DFT results

- Ru₂Y₅ (311) surface (C2/c): r2SCAN meta-GGA surface energy per unit area 1.15 J m⁻²
- CoZr₃ (P-3m1): r2SCAN meta-GGA mass per unit volume 6.64 g/cm³, formation energy with respect to competing phases 307 meV/atom, E_coh 5.30 eV per atom, density of states at the Fermi energy 0.83 per eV per atom; vs experiment: CoZr3 (PuBr3 (BRe3) type, Cmcm): density 7.07 g/cm³
- BiAgPd₂ (211) surface (Fm-3m): r2SCAN meta-GGA electron work function 4.42 eV
- NpHg₂O₄ (P2₁/c): r2SCAN+rVV10 shear modulus G 29 GPa, E-modulus 74 GPa
- Zn₂Au₂K (I4/mmm): r2SCAN+rVV10 enthalpy of formation -0.21 eV per atom
- alpha-germanium monotelluride: HSEsol total magnetic moment per atom 0.00 μB/atom
- SnCa₃Te₄ (110) surface (P4/mmm): r2SCAN meta-GGA surface energy per unit area 0.30 J m⁻²
- ZnMg₂S₃ (Cc): r2SCAN+rVV10 mass per unit volume 2.72 g/cm³, formation energy with respect to competing phases 48 meV/atom, E_coh 3.82 eV per atom